Within r2SCAN+rVV10 shifted to the HSE06 gap, monoclinic Sr2PbCdCl8 in No. 10 is found to have a refractive index at long wavelengths of 1.79, an electronic permittivity of 3.19, a refractive index at 589 nm of 1.82, a birefringence at long wavelengths of 0.064, a birefringence at 589 nm of 0.070 and a Abbe number of 31.
Within r2SCAN shifted to the HSE06 gap + SOC, rhombohedral CsLaTe2 in No. 166 is found to have a refractive index at long wavelengths of 2.40, an electronic permittivity of 5.74, a refractive index at 589 nm of 2.69, a birefringence at long wavelengths of 0.117, a birefringence at 589 nm of 0.212 and an onset of direct absorption at 1 per μm of 2.50 eV.
Within r2SCAN shifted to the HSE06 gap, rhombohedral ordered Na0.25Li0.75NO3 in No. 155 is found to have a refractive index at long wavelengths of 1.64, an electronic permittivity of 2.68, a refractive index at 589 nm of 1.66, a birefringence at long wavelengths of 0.343, a birefringence at 589 nm of 0.367 and a Abbe number of 38.
Within r2SCAN shifted to the HSE06 gap, monoclinic Li2Ga7 in No. 8 is found to have a refractive index at long wavelengths of 4.90, an electronic permittivity of 24.0, a refractive index at 589 nm of 5.84, a birefringence at long wavelengths of 0.223, a birefringence at 589 nm of 0.394 and an onset of direct absorption at 1 per μm of 0.92 eV.
tetragonal Ho2Cu2O2SeS in No. 99 was studied in r2SCAN shifted to the HSE06 gap, where its refractive index at long wavelengths equals 2.54, its electronic permittivity equals 6.45, its refractive index at 589 nm equals 2.70, its birefringence at long wavelengths equals 0.096, its birefringence at 589 nm equals 0.144 and its onset of direct absorption at 1 per μm equals 2.54 eV.
Within r2SCAN+rVV10 shifted to the HSE06 gap, orthorhombic RbAuUTeSe2 in No. 63 is found to have a refractive index at long wavelengths of 2.65, an electronic permittivity of 7.04, a refractive index at 589 nm of 2.85, a birefringence at long wavelengths of 0.412, a birefringence at 589 nm of 0.380 and an onset of direct absorption at 1 per μm of 1.66 eV.
tetragonal BiIn2S4 in No. 126 was studied in r2SCAN shifted to the HSE06 gap + SOC, where its refractive index at long wavelengths equals 2.66, its electronic permittivity equals 7.06, its refractive index at 589 nm equals 3.04, its birefringence at long wavelengths equals 0.003, its birefringence at 589 nm equals 0.100 and its onset of direct absorption at 1 per μm equals 2.42 eV.
tetragonal ordered Rb0.5Na0.5TlBr4 in No. 82 was studied in r2SCAN+rVV10 shifted to the HSE06 gap, where its refractive index at long wavelengths equals 1.97, its electronic permittivity equals 3.88, its refractive index at 589 nm equals 2.11, its birefringence at long wavelengths equals 0.058, its birefringence at 589 nm equals 0.080 and its onset of direct absorption at 1 per μm equals 2.60 eV.
trigonal HgGeWO6 in No. 149 was studied in r2SCAN shifted to the HSE06 gap, where its refractive index at long wavelengths equals 2.24, its electronic permittivity equals 5.04, its refractive index at 589 nm equals 2.34, its birefringence at long wavelengths equals 0.066, its birefringence at 589 nm equals 0.063 and its Abbe number equals 17.
Within r2SCAN shifted to the HSE06 gap, monoclinic K2UO2Se2 in No. 12 is found to have a refractive index at long wavelengths of 2.17, an electronic permittivity of 4.72, a refractive index at 589 nm of 2.52, a birefringence at long wavelengths of 0.465, a birefringence at 589 nm of 0.957 and an onset of direct absorption at 1 per μm of 2.32 eV.
monoclinic BaSn(AsO4)2 in No. 12 was studied in r2SCAN shifted to the HSE06 gap, where its refractive index at long wavelengths equals 1.73, its electronic permittivity equals 2.99, its refractive index at 589 nm equals 1.75, its birefringence at long wavelengths equals 0.058, its birefringence at 589 nm equals 0.060 and its Abbe number equals 49.
triclinic Ag2Cr3TaS8 in No. 1 was studied in r2SCAN shifted to the HSE06 gap, where its refractive index at long wavelengths equals 2.88, its electronic permittivity equals 8.28, its refractive index at 589 nm equals 3.51, its birefringence at long wavelengths equals 0.277, its birefringence at 589 nm equals 0.626 and its onset of direct absorption at 1 per μm equals 1.83 eV.
Within r2SCAN+rVV10 shifted to the HSE06 gap, CsNdS4 in P4/nbm is found to have a refractive index at long wavelengths of 2.31, an electronic permittivity of 5.32, a refractive index at 589 nm of 2.43, a birefringence at long wavelengths of 0.261, a birefringence at 589 nm of 0.307 and an onset of direct absorption at 1 per μm of 3.11 eV.
orthorhombic LuSCl in No. 59 was studied in r2SCAN+rVV10 shifted to the HSE06 gap, where its refractive index at long wavelengths equals 2.11, its electronic permittivity equals 4.46, its refractive index at 589 nm equals 2.18, its birefringence at long wavelengths equals 0.170, its birefringence at 589 nm equals 0.211 and its Abbe number equals 21.
tetragonal Li2PbSiS4 in No. 121 was studied in r2SCAN shifted to the HSE06 gap + SOC, where its refractive index at long wavelengths equals 2.59, its electronic permittivity equals 6.69, its refractive index at 589 nm equals 2.96, its birefringence at long wavelengths equals 0.008, its birefringence at 589 nm equals 0.087 and its onset of direct absorption at 1 per μm equals 2.23 eV.
Within r2SCAN+rVV10 shifted to the HSE06 gap, monoclinic CaNpCl6 in No. 12 is found to have a refractive index at long wavelengths of 1.75, an electronic permittivity of 3.08, a refractive index at 589 nm of 1.79, a birefringence at long wavelengths of 0.047, a birefringence at 589 nm of 0.051 and a Abbe number of 33.